We ran DFT (r2SCAN) on HfAu₂Zn (P6₃/mmc) and found that its n(Hf 5d) per atom summed over filled states is 3.2, its occupied Hf 5d band center relative to the Fermi level is -3.02 eV, its n(Au 5d) per atom summed over filled states is 9.6, its occupied Au 5d band center relative to the Fermi level is -5.71 eV, its n(Zn 3d) per atom summed over filled states is 10 and its occupied Zn 3d band center relative to the Fermi level is -7.79 eV.

We ran DFT (r2SCAN) on Hf₃CSb (Cmcm) and found that its n(Hf 5d) per atom summed over filled states is 3.1, its occupied Hf 5d band center relative to the Fermi level is -2.64 eV, its n(C 2p) per atom summed over filled states is 3.3, its occupied C 2p band center relative to the Fermi level is -3.61 eV, its n(Sb 5s) per atom summed over filled states is 1.4 and its occupied Sb 5s band center relative to the Fermi level is -10.65 eV.

We ran DFT (r2SCAN) on YFe₅Ga₇ (Imm2) and found that its n(Ga 4p) per atom summed over filled states is 2.3 and its occupied Ga 4p band center relative to the Fermi level is -3.89 eV.

We ran r2SCAN+rVV10 on Y₄CoAt₅ (C2/m) and found that its n(Y 4d) per atom summed over filled states is 2.1, its occupied Y 4d band center relative to the Fermi level is -2.47 eV, its n(Co 3d) per atom summed over filled states is 7.9, its occupied Co 3d band center relative to the Fermi level is -1.92 eV, its n(At 6p) per atom summed over filled states is 5.3 and its occupied At 6p band center relative to the Fermi level is -4.19 eV.

When La₇BBr₁₂ (R3̄) is calculated with r2SCAN+rVV10, the n(Br 4p) per atom summed over filled states is 5.3 and the centre of gravity of the occupied Br 4p states with respect to the top of the valence band is -4.71 eV.

When Ir₃Zn (I4/mmm) is calculated with DFT (r2SCAN), the n(Ir 5d) per atom summed over filled states is 8.0, the occupied Ir 5d band center relative to the Fermi level is -3.34 eV, the n(Zn 3d) per atom summed over filled states is 9.9 and the occupied Zn 3d band center relative to the Fermi level is -7.36 eV.

We ran DFT (r2SCAN) on LaAg4ZnAl2 (R-3m) and found that its n(Zn 3d) per atom summed over filled states is 10, its occupied Zn 3d band center relative to the Fermi level is -7.89 eV, its n(Al 3p) per atom summed over filled states is 2.7 and its occupied Al 3p band center relative to the Fermi level is -2.72 eV.

When Ba₄CaNb₃O₁₂ (Im3̄m) is calculated with DFT (r2SCAN), the n(Ba 5p) per atom summed over filled states is 5.9, the occupied Ba 5p band center relative to the Fermi level is -13.86 eV, the n(Nb 4d) per atom summed over filled states is 2.7, the occupied Nb 4d band center relative to the Fermi level is -6.25 eV, the n(O 2p) per atom summed over filled states is 5.0 and the occupied O 2p band center relative to the Fermi level is -5.08 eV.

We ran DFT (r2SCAN) on MgMnPt₄Ga₂ (C2/m) and found that its n(Mn 3d) per atom summed over filled states is 5.5, its occupied Mn 3d band center relative to the Fermi level is -3.28 eV, its n(Pt 5d) per atom summed over filled states is 9.1, its occupied Pt 5d band center relative to the Fermi level is -3.77 eV, its n(Ga 4s) per atom summed over filled states is 1.3 and its occupied Ga 4s band center relative to the Fermi level is -7.72 eV.

We ran DFT (r2SCAN) on LaPtO3 (P21/m) and found that its n(La 5d) per atom summed over filled states is 1.1, its occupied La 5d band center relative to the Fermi level is -3.63 eV, its n(La 4f) per atom summed over filled states is 0.2, its occupied La 4f band center relative to the Fermi level is -2.49 eV, its n(Pt 5d) per atom summed over filled states is 7.9 and its occupied Pt 5d band center relative to the Fermi level is -2.99 eV.

We ran DFT (r2SCAN) on Ca₂Pd₅Al₂Sn (P4/mbm) and found that its n(Pd 4d) per atom summed over filled states is 9.5, its occupied Pd 4d band center relative to the Fermi level is -3.50 eV, its n(Al 3p) per atom summed over filled states is 2.3, its occupied Al 3p band center relative to the Fermi level is -3.37 eV, its n(Sn 5s) per atom summed over filled states is 1.5 and its occupied Sn 5s band center relative to the Fermi level is -7.71 eV.

When SrMg₂₂Zn₆ (Fm3̄m) is calculated with DFT (r2SCAN), the n(Zn 3d) per atom summed over filled states is 10 and the occupied Zn 3d band center relative to the Fermi level is -7.62 eV.

We ran DFT (r2SCAN) on RbNaTlF₃ (P2₁/m) and found that its n(F 2p) per atom summed over filled states is 5.8 and its centre of gravity of the occupied F 2p states with respect to the top of the valence band is -1.72 eV.

We ran DFT (r2SCAN) on LaYRh4Si4 (P4/mmm) and found that its n(La 5d) per atom summed over filled states is 2.2, its occupied La 5d band center relative to the Fermi level is -3.07 eV, its n(La 4f) per atom summed over filled states is 0.2, its occupied La 4f band center relative to the Fermi level is -2.29 eV, its n(Y 4d) per atom summed over filled states is 2.1 and its occupied Y 4d band center relative to the Fermi level is -2.87 eV.

We ran r2SCAN+rVV10 on SrAuScTe3 (Pnma) and found that its n(Au 5d) per atom summed over filled states is 9.8, its centre of gravity of the occupied Au 5d states with respect to the top of the valence band is -4.73 eV, its n(Sc 3d) per atom summed over filled states is 1.7, its centre of gravity of the occupied Sc 3d states with respect to the top of the valence band is -2.68 eV, its n(Te 5s) per atom summed over filled states is 1.8 and its centre of gravity of the occupied Te 5s states with respect to the top of the valence band is -11.55 eV.

When Ag9ZnGa2 (P4/mmm) is calculated with DFT (r2SCAN), the n(Ag 4d) per atom summed over filled states is 9.8, the occupied Ag 4d band center relative to the Fermi level is -5.10 eV, the n(Zn 3d) per atom summed over filled states is 10, the occupied Zn 3d band center relative to the Fermi level is -7.72 eV, the n(Ga 4s) per atom summed over filled states is 1.5 and the occupied Ga 4s band center relative to the Fermi level is -6.39 eV.

We ran DFT (r2SCAN) on Ce₂Re₃Si₅ (P4/mnc) and found that its n(Ce 5d) per atom summed over filled states is 2.6, its occupied Ce 5d band center relative to the Fermi level is -2.99 eV, its n(Ce 4f) per atom summed over filled states is 1.1, its occupied Ce 4f band center relative to the Fermi level is -0.67 eV, its n(Re 5d) per atom summed over filled states is 6.2 and its occupied Re 5d band center relative to the Fermi level is -2.73 eV.

When Na2UO4 (Pbam) is calculated with DFT (r2SCAN), the n(U 6d) per atom summed over filled states is 1.7, the centre of gravity of the occupied U 6d states with respect to the top of the valence band is -3.35 eV, the n(U 5f) per atom summed over filled states is 2.5, the centre of gravity of the occupied U 5f states with respect to the top of the valence band is -1.90 eV, the n(O 2p) per atom summed over filled states is 4.7 and the centre of gravity of the occupied O 2p states with respect to the top of the valence band is -2.23 eV.

We ran DFT (r2SCAN) on MnNiPdAl (F4̄3m) and found that its n(Al 3p) per atom summed over filled states is 2.6 and its occupied Al 3p band center relative to the Fermi level is -3.78 eV.

We ran DFT (r2SCAN) on BaCu2SiS4 (I222) and found that its n(Ba 5p) per atom summed over filled states is 6.0, its centre of gravity of the occupied Ba 5p states with respect to the top of the valence band is -13.43 eV, its n(Cu 3d) per atom summed over filled states is 9.8, its centre of gravity of the occupied Cu 3d states with respect to the top of the valence band is -2.12 eV, its n(Si 3p) per atom summed over filled states is 2.2 and its n(S 3p) per atom summed over filled states is 4.9.

We ran DFT (r2SCAN) on Y₆Co₂Sb (Immm) and found that its n(Y 4d) per atom summed over filled states is 2.1, its occupied Y 4d band center relative to the Fermi level is -1.56 eV, its n(Co 3d) per atom summed over filled states is 7.9, its occupied Co 3d band center relative to the Fermi level is -1.82 eV, its n(Sb 5s) per atom summed over filled states is 1.5 and its occupied Sb 5s band center relative to the Fermi level is -10.04 eV.

When CaRuAsF (P4/nmm) is calculated with DFT (r2SCAN), the n(F 2p) per atom summed over filled states is 5.8 and the occupied F 2p band center relative to the Fermi level is -7.02 eV.

We ran DFT (r2SCAN) on SrGaAsO (P63mc) and found that its n(Ga 4s) per atom summed over filled states is 0.9, its centre of gravity of the occupied Ga 4s states with respect to the top of the valence band is -6.60 eV, its n(Ga 4p) per atom summed over filled states is 1.6, its centre of gravity of the occupied Ga 4p states with respect to the top of the valence band is -4.38 eV, its n(As 4s) per atom summed over filled states is 1.5 and its centre of gravity of the occupied As 4s states with respect to the top of the valence band is -10.24 eV.

When Fe₂NiCuN (P4/mmm) is calculated with DFT (r2SCAN), the n(Fe 3d) per atom summed over filled states is 6.6, the occupied Fe 3d band center relative to the Fermi level is -3.17 eV, the n(Ni 3d) per atom summed over filled states is 8.8, the occupied Ni 3d band center relative to the Fermi level is -2.17 eV, the n(Cu 3d) per atom summed over filled states is 9.8 and the occupied Cu 3d band center relative to the Fermi level is -2.95 eV.